Simulation summary

ωB97X-D3(BJ) gives the reactant complex of the gas-phase ligand exchange ScHCl2 + BH3 → ScH2Cl + BH2Cl (singlet) a B–Cl distance (bond formed in the reaction) of 3.92 angstrom and a Mayer bond order of the new B–Cl bond made by the reaction of 0.00.